First-principles data

r²SCAN on HSE06 geometries predicts that a vacant O site next to substitutional C on the O site in monoclinic ZrO2 (charge -1, spin 1/2, on the O site with 4 Zr at a mean 2.21 Å and the O site with 3 Zr at a mean 2.09 Å, about C1 symmetry, nucleus: Zr with 6 O at 2.04 to 2.28 Å, with the most spin) (remark: hardly checked against measurements for such a metal; the orbital term is left out, and may be large; the isotropic part lacks core polarization; in a test radical the isotropic part was over 25% off the all-electron value) has a b(⁹¹Zr) (axial hf coupling, A∥ = a + 2b) of -14.5 MHz.
PBEsol on HSE06 geometries predicts that substitutional C on the O site in HfZrO4 (Pc) (polar orthorhombic phase, Hf and Zr in alternate (001) planes, charge +3, spin 1/2, on the O site with 2 Hf and 2 Zr at a mean 2.19 Å, about C1 symmetry, nucleus: Zr with 6 O at 2.06 to 2.19 Å and 1 C at 2.32 Å, 2.32 Å from the atom with the most spin) (remark: the isotropic part lacks core polarization) has a b(⁹¹Zr) (axial hf coupling, A∥ = a + 2b) of -5.71 MHz.